Computed values

formula, symmetry, case, method, remark, result
CH₃C(C)CH₃ adsorbate on Ru(101̄1), -, -, rev-vdW-DF2, this method missed its lab check, formation energy (against CH4(g) and H2(g)) 2.06 eV
interstitial O in a stack of monoclinic HfO₂(010) sandwiched between TiN(001) electrodes, -, "N = 9.4×10¹³ cm⁻², 2.1 Å from the electrode's outermost plane at interface 1", LAK, one site in one model; the defect moves or rebonds away from this site; includes another atom's leaving its site; includes a wider rearrangement of the stack; not checked against measurements, formation energy at the electrode's Fermi level (against O2 molecules) -6.54 eV
one adsorbed iridium atom at a step with a triangular microfacet (B type) on the (111) surface of copper, -, -, r²SCAN+rVV10, "the adatom is metastable, as it's lower once it enters or rearranges the surface", distance to the nearest Cu atom (at the step's foot) 2.42 Å; Bader charge (at the step's foot) -0.53 e; magnitude of its Hirshfeld spin moment (at the step's foot) 0.00 μB
amorphous SiBCN with 8% H (modelled as Si28B24N54C8H10), -, one Ne atom, transition-state theory on PBE0-D3(BJ) on r²SCAN+rVV10 geometries, "not checked against measurements; the glass is a bond-switching model; uncertain by an order of magnitude or more; a real film may be far more permeable; in some cells the top is approximate, as no saddle converged", "log10 of the permeability in mol/(m s Pa) (dilute gas, 25 °C, median over 5 cells) -22.1; log10 of the permeability in mol/(m s Pa) (dilute gas, 200 °C, median over 5 cells) -19.0; log10 of the permeability in mol/(m s Pa) (dilute gas, 400 °C, median over 5 cells) -17.4"
monoclinic HfO₂, -, "hafnium–oxygen divacancy, charge -3, spin 1/2, on the O site with 3 Hf at a mean 2.08 Å, about C1 symmetry, nucleus: O with 4 Hf at 2.15 to 2.23 Å, 2.23 Å from the atom with the most spin", PBEsol on HSE06 geometries, -, isotropic ¹⁷O hyperfine coupling a -9.46 MHz; axial ¹⁷O hyperfine coupling b (A∥ = a + 2b) -1.64 MHz; net spin on the atom (in its Voronoi cell) 0.013 electrons
clean NiSi(010) slab (Miller indices referred to the Pnma cell with b shortest), -, "Cl atom (in Cl3OW; bonded to W) of reacted WOCl4 (split into Cl3OW (on Ni and Si) and Cl (on Si)), coverage 0.89 × 10¹⁴ cm⁻²", PBEsol ΔSCF on r²SCAN+rVV10 geometries, "not checked against measurements; the thin slab distorts; the surface is metastable, as it has a lower form; other products may be lower", "core-level Cl 2p3/2 binding-energy shift (relative to Cl bonded to W in gaseous WOCl4, after adding the adsorbate-free surface's work function) -2.75 eV"
Ir3 Si5, "P2₁/c, #14", -, RPBE//rev-vdW-DF2, -, harmonic enthalpy of formation at 298 K -0.603 eV/atom
CrOBr⁻ formation by electron attachment to gas-phase CrOBr₂ with loss of a neutral bromine atom, -, -, CCSD(T)//ωB97X-D3(BJ), not checked against measurements; some of this molecule's thresholds have a large triples correction; spin-contaminated, thermochemical threshold energy at 0 K 1.23 eV
Ag, "Fm3̄m, #225", "In-Pd pair (In on Ag's site and Pd on Ag's site), 108-site cell, d_pair = 4.12 Å, site-to-site distance 4.11 Å, 4 host neighbors in common", r²SCAN, -, change in the relaxation volume on pairing 0.5 Å³; largest displacement of a host atom 0.04 Å; Bader charge of In 0.47 e; shortest In-Ag distance 2.92 Å; displacement of In off the lattice site 0.00 Å; Bader charge of Pd -0.24 e
bare RuAl(110), -, "surface Ru atom (bonded to H, 6 Al and 4 Ru, and to S of the adsorbate; 0.1 Å above the adsorbate-free surface's top heavy atom; one of 2 alike) beside reacted H2S (split into S (on Al and Ru) and 2 × H (on Ru)), coverage 1.00 per nm²", r²SCAN on r²SCAN+rVV10 geometries, other products may be lower, "Bader charge of Ru (ground state) -1.21 e; Bader charge of Ru (with the core hole, counting its charge) -1.18 e"
gaseous Mg(OH)2, -, name: dihydroxomagnesium, binary-encounter-Bethe (BEB) theory on Hartree-Fock orbitals with an ωB97M-V threshold, not checked against measurements, total electron-impact ionization cross section at 12 eV 0.203 Å²; total electron-impact ionization cross section at 15 eV 1.01 Å²; total electron-impact ionization cross section at 20 eV 2.35 Å²; total electron-impact ionization cross section at 30 eV 4.27 Å²; total electron-impact ionization cross section at 50 eV 5.93 Å²; total electron-impact ionization cross section at 70 eV 6.40 Å²
gas-phase reaction ZrEt → Zr + Et, -, -, PBE0-D3(BJ), a ground state's spin is unsure, Zr-C distance to the leaving ligand in the reactant 2.142 Å; total Wiberg-Mayer bond order to the leaving ligand 1.01; relaxed force constant of the bond that breaks 143 N/m; Bader charge on the leaving ligand in the reactant -0.51 e; electronic dissociation energy to unrelaxed fragments 276 kJ/mol